Within HSE, orthorhombic Ca5Al6O14 (C5A3) in Cmc2_1 is found to have a formation energy of -3.15 eV/atom.